HSE06 gives a Li-on-Ga substitution neighboring a Hf-on-Ga substitution in monoclinic gallium(III) oxide (charge +1, spin 1, on the Ga site with 4 O at a mean 1.84 Å and the Ga site with 6 O at a mean 2.00 Å, about C1 symmetry, nucleus: Ga with 6 O at 1.93 to 2.06 Å, 2.01 Å from the atom with the most spin) a nuclear quadrupole coupling constant (NQCC) of gallium-69 of 12.3 MHz, an asymmetry of the EFG tensor of 0.60, a spin-up minus spin-down electron count in the atom's Voronoi cell of -0.007 electrons, a l = 0 projected spin population in the atom's PAW sphere of -0.004 electrons and an atomic p spin population ρp (PAW sphere) of -0.007 electrons.
PBEsol on HSE06 geometries gives a Pd-on-Ga substitution in gallium(III) nitride (charge +1, spin 1, about C3v symmetry, nucleus: Ga with 4 N at 1.94 to 1.99 Å, 5.14 Å from the atom with the most spin) a nuclear quadrupole coupling constant (NQCC) of gallium-69 of 9.08 MHz and a spin-up minus spin-down electron count in the atom's Voronoi cell of 0.000 electrons.